Calculated properties

hexagonal SiC (4H, P6₃mc) containing 7.6×10²⁰ Pb atoms/cm³ in place of 1.56% of the C atoms, charge-neutral periodic doping, hexagonal site bonded to 4 silicon atoms, cell fixed to the undoped r2SCAN lattice, dopant site symmetry 3m, no spin-orbit interaction | HSE06 on r²SCAN geometries (remark: not checked against measurements; another form is close in energy, and other methods may prefer it) | doping-induced valence band edge shift (aligned at the host cores): -0.140 eV | unfolded spectral weight of the valence band maximum: 83 % | proportion of the VBM wavefunction residing on Pb: 1.2 % | shift of the conduction band minimum on doping, referenced to the host atomic cores: -0.032 eV | CBM spectral weight: 89 % | Pb share of the CB edge: 2.1 %
GaF3(01-12) at its fivefold site, ligand transfer F* + SOCl2 → Cl* + SOFCl, which hands Cl to a top Ga atom (originally bonded to 5 F), 2.01 nm² cell | r²SCAN+rVV10 (remark: not checked against measurements) | adsorption energy E_ads prior to reaction, with negative values for exothermic adsorption: -1.42 eV | energy change from the separated reactants to the products as adsorbed, desorption not included: -0.80 eV
amorphous In-Ga oxide (In:Ga = 2:1), O atom (bonded to 2 In and 1 Ga at 1.83 to 2.23 Å), defect-free, quenched sample 7 | LAK on r²SCAN geometries (remark: such values missed their lab check; a learned potential made the glass) | ¹⁷O quadrupole coupling constant (C_Q): 4.87 MHz
reaction Ni(iPr-amd)2* → Ni(iPr-amd)* + iPr-amd* on Al/Ni-terminated NiAl(110) precovered with 2.4 CH3 per nm², 1.64 nm² cell, iPr-amd: N,N'-diisopropylacetamidinate | rev-vdW-DF2 (remark: this method missed its lab check on clean surfaces' barriers; the clean surface was searched harder than the layer; only an estimate, as no saddle converged; it binds differently on the clean surface) | TS energy shift, covered minus clean surface, gas-referenced: 0.07 eV
amorphous GeSe, one N2 molecule, at one cell's bottleneck, in a ring of 11 Ge and 5 Se atoms, centred 1.8 Å from the nearest atom of the undisturbed glass, closest contact N to Se 2.88 Å | r²SCAN+rVV10 (remark: not checked against measurements; a learned potential made the glass; the top is approximate, as no saddle converged) | gas permeation barrier, taken as the maximum insertion energy along the easiest path through the glass with respect to the free gas: 1.34 eV | migration barrier from the lowest-energy site to the highest saddle point on the most favorable path through the glass: 1.12 eV | zero-point energy (ZPE) correction to the energy barrier for permeation: 0.04 eV
magnesia, Li_Mg–V_Mg, charge -1, spin 1, about C2v symmetry, nucleus: O with 5 Mg at 1.99 to 2.06 Å, 3.04 Å from the atom with the most spin, mean of 2 alike | HSE06 hybrid DFT | principal component of A(¹⁷O) with the smallest absolute value: 0.78 MHz | principal component of A(¹⁷O) with the second-largest magnitude: 0.87 MHz | ¹⁷O principal hyperfine coupling constant (largest in magnitude): -4.45 MHz | core correction A_1c to the ¹⁷O Fermi-contact hyperfine coupling: 1.35 MHz
clean Si(001)-2×1, gain peak (mostly the umbrella of CH3 bonded to Si) in the infrared difference spectrum (after less before, reacting groups only, field normal to the surface, 20 cm-1 line width) of the step SiH3CH3(g) → SiH2CH3* + H* (at the two atoms of one dimer (bare Si and bare Si)), 2.4 nm² cell | r²SCAN+rVV10 (remark: not checked against measurements; the product may have lower forms) | increase in I_IR per cell, reported as one line of the same peak amplitude: 1.6 km/mol
rutile stannic oxide, point defect Cr_Sn, charge -1, spin 3/2, about D2h symmetry, nucleus: Sn with 6 O at 2.04 to 2.09 Å, 3.68 Å from the atom with the most spin, mean of 4 alike | HSE06 hybrid DFT | N↑ − N↓ in the atom's Voronoi cell: 0.002 electrons | s-orbital spin population in the atom's PAW sphere: 0.001 electrons | site-projected net spin of p character (PAW sphere): 0.001 electrons
HZO (Pc), Sr_Hf–Ta_Hf, polar orthorhombic phase, Hf and Zr in alternate (001) planes, charge 0, spin 1/2, about C1 symmetry, nucleus: Zr with 7 O at 2.03 to 2.29 Å, 4.01 Å from the atom with the most spin | r²SCAN on HSE06 geometries (remark: this charge is never the stable one; the isotropic part is numerically unsure by about 3 MHz; the isotropic part lacks core polarization; in a test radical the isotropic part was over 25% off the all-electron value) | ⁹¹Zr isotropic hyperfine coupling constant: -14.2 MHz
alpha-quartz SiO2 (P3221), N on O's site next to S on O's site, charge 0, spin 1/2, about C1 symmetry, nucleus: O with 2 Si at 1.61 to 1.62 Å, 2.62 Å from the atom with the most spin | HSE06 hybrid DFT | isotropic part of the ¹⁷O hyperfine tensor: -3.19 MHz | axial component of the ¹⁷O hyperfine tensor, (A∥ − A_iso)/2: -6.95 MHz | quadrupolar coupling constant χ of oxygen-17: -5.02 MHz | EFG asymmetry parameter η: 0.40 | N↑ − N↓ in the atom's Voronoi cell: 0.036 electrons | s-orbital spin population in the atom's PAW sphere: 0.001 electrons
hafnium mononitride (Fm-3m), interstitial Ar diffusion, highest transition state on the 3D diffusion pathway, Ar neighbors N ×4 and Hf ×6, host N moved off-lattice, with Ar dislodging one N and taking its place in the equilibrium geometry | r2SCAN meta-GGA (remark: rough, from a coarse k-mesh) | V_rel: 23.6 Å^3
bixbyite indium(III) oxide, point defect N_i, overall spin moment 2 μB when the defect charge is +1, 1 μB when it is 0 | HSE06 + one-dimensional multiphonon theory (remark: the host also self-traps holes; such values missed their lab check badly, and real capture can be far faster) | direct multiphonon hole capture cross-section at 300 K, charge state 0: 2.1e-19 cm² | direct multiphonon hole capture cross-section at 150 K, charge state 0: 5.3e-20 cm² | direct multiphonon hole capture cross-section at 450 K, charge state 0: 8.2e-19 cm² | hole capture coefficient C_p at 300 K by direct multiphonon capture, initial charge state 0: 1.1e-12 cm³/s | apparent activation energy E_σ for hole capture at charge 0, from the cross-section near 300 K: 0.08 eV
O vacancy with added H near the amorphous SiO2/amorphous InGaZnO4 interface (model 2), 6.6 Å from interface 1 on the amorphous InGaZnO4 side | r2SCAN meta-GGA (remark: one site in one model; the defect moves or rebonds away from this site; a lower structure may be missing; the passivant doesn't stay bonded at the defect; an unsure charge correction; its depth differs with its charge; not checked against measurements) | E_bind of H (isolated-atom reference, positive = stable against loss of the atom), E_F at the amorphous InGaZnO4 VBM: 4.33 eV | energy released on binding a free H atom, with the Fermi level at mid-gap of amorphous InGaZnO4: 3.57 eV | binding energy of H relative to a free H atom (positive if bound), Fermi level at the CBM of amorphous InGaZnO4: 2.82 eV
bare Ir(111), ordered monolayer of the alcohol C18H38O (R-OH → RO* + ½ H2, R = octadecyl) | optB88-vdW on rev-vdW-DF2 geometries (remark: not checked against measurements; a thicker slab probably binds a little more strongly; a small difference, which magnifies errors) | reaction energy per additional molecule as coverage goes from 3.93 to 4.49 nm⁻² (negative if favourable): -1.6 eV | reaction energy per additional molecule as coverage goes from 4.49 to 5.24 nm⁻² (negative if favourable): -1.3 eV
the reaction BH3* + F* → BH2* + HF* on Mo(321) precovered with 10.8 F per nm², 1.11 nm² cell | rev-vdW-DF2 (remark: this method missed its lab check on clean surfaces' barriers; it binds differently on the clean surface) | TS energy shift, covered minus clean surface, gas-referenced: 1.92 eV
amorphous In-Ga-Zn-O (In:Ga:Zn = 1:3:6), O atom (bonded to 1 Ga and 3 Zn; to 1 Ga and 2 Zn without the defect; 2.59 Å from the defect) at an O vacancy (charge 0; the missing O was bonded to 1 Ga and 3 Zn; nearest metals Ga at 1.4 Å, Zn at 1.7 Å, Zn at 1.8 Å, Zn at 2.5 Å and Zn at 3.5 Å) | r2SCAN meta-GGA (remark: such values missed their lab check; a learned potential made the glass) | ¹⁷O quadrupole coupling constant (C_Q): 4.54 MHz | EFG asymmetry parameter η: 0.54